DFT results

compound & system & theory & remark & result \\
\hline
CH2NCH* → CH2NC* + H* on Ni/Si-terminated NiSi(111) & - & harmonic transition-state theory on optB88-vdW//rev-vdW-DF2 & the same calculation in rev-vdW-DF2 missed its lab check on barriers & log10(k_f/s⁻¹) at 200 °C 2.3; log10(k_f/s⁻¹) at 300 °C 4.2; log10(k_f/s⁻¹) at 400 °C 5.6; log10 of the reverse rate constant in s⁻¹ at 300 °C, per site at unit coverages 4.4 \\
the reaction H2O* + O* → 2 OH* on Al/Co-terminated CoAl(110) & - & harmonic transition-state theory on RPBE//rev-vdW-DF2 & a lower minimum lies just before the saddle & base-10 logarithm of the per-site forward rate constant in s⁻¹ at 200 °C and unit coverages 12.3; base-10 logarithm of the per-site forward rate constant in s⁻¹ at 300 °C and unit coverages 12.2; base-10 logarithm of the per-site forward rate constant in s⁻¹ at 400 °C and unit coverages 12.1 \\
Si(CH3)2(OH)* → Si(CH3)(OH)* + CH3* on Mo(110) & - & harmonic transition-state theory on rev-vdW-DF2 & this method missed its lab check on barriers & log10(k_f/s⁻¹) at 200 °C 7.4; log10(k_f/s⁻¹) at 300 °C 8.3; log10(k_f/s⁻¹) at 400 °C 9.0; log10 of the reverse rate constant in s⁻¹ at 300 °C, per site at unit coverages 4.6 \\
fragmentation of surface-bound SiI3N(C(CH3)(NCH3))(CH3) into SiI3 and N,N'-dimethylacetamidinate (Me-amd) adsorbates on IrSi(011) with silicon termination (lattice constants b < a < c) & Me-amd: N,N'-dimethylacetamidinate & harmonic transition-state theory on rev-vdW-DF2 & this method missed its lab check on barriers; a lower, chelated state may have been missed; the path may rise further; a lower path, on which other bonds change too, may exist; only an estimate, as no saddle converged; further bonds break past the saddle & log10(k_f/s⁻¹) at 200 °C 6.8; log10(k_f/s⁻¹) at 300 °C 7.8; log10(k_f/s⁻¹) at 400 °C 8.6 \\
reaction Ru(acac)* → Ru(CH3C(O)CHC(CH2)O)* + H* on Ru(0001) & acac: acetylacetonate & harmonic transition-state theory on RPBE//rev-vdW-DF2 & - & log10(k_f/s⁻¹) at 200 °C 1.9; log10(k_f/s⁻¹) at 300 °C 3.6; log10(k_f/s⁻¹) at 400 °C 4.8; log10 of the reverse rate constant in s⁻¹ at 300 °C, per site at unit coverages 4.5 \\
BH3* + Cl* → BH2* + HCl* on Rh(111) predosed to 6.0 Cl per nm² & surface cell area 1.01 nm² & harmonic transition-state theory on rev-vdW-DF2 & this method missed its lab check on clean surfaces' barriers; the barrier may be too high, as the path starts above the reactants' lowest state; the layer rearranges into a higher form than its reference, and a lower one may exist; only an estimate, as no saddle converged & base-10 logarithm of the per-site forward rate constant in s⁻¹ at 200 °C and unit coverages 1.7; base-10 logarithm of the per-site forward rate constant in s⁻¹ at 300 °C and unit coverages 3.7; base-10 logarithm of the per-site forward rate constant in s⁻¹ at 400 °C and unit coverages 5.1; log10 of the reverse rate constant in s⁻¹ at 300 °C, per site at unit coverages 5.8 \\
Cu(CF3C(O)CC(CF3)O)* → Cu* + CF3C(O)CC(CF3)O* on Cu(111) & - & harmonic transition-state theory on r2SCAN+rVV10//rev-vdW-DF2 & the same calculation in rev-vdW-DF2 missed its lab check on barriers & log10(k_f/s⁻¹) at 200 °C 9.8; log10(k_f/s⁻¹) at 300 °C 10.2; log10(k_f/s⁻¹) at 400 °C 10.5; log10 of the reverse rate constant in s⁻¹ at 300 °C, per site at unit coverages 12.5 \\
SiH3Cl* → SiH3* + Cl* on the Si-terminated NiSi2(111) surface & - & harmonic transition-state theory on r2SCAN+rVV10//rev-vdW-DF2 & the same calculation in rev-vdW-DF2 missed its lab check on barriers & log10(k_f/s⁻¹) at 200 °C 5.3; log10(k_f/s⁻¹) at 300 °C 6.3; log10(k_f/s⁻¹) at 400 °C 7.1; log10 of the reverse rate constant in s⁻¹ at 300 °C, per site at unit coverages -2.8; log10 of the probability of reaction per surface impingement from the gas at 300 °C -6.3 \\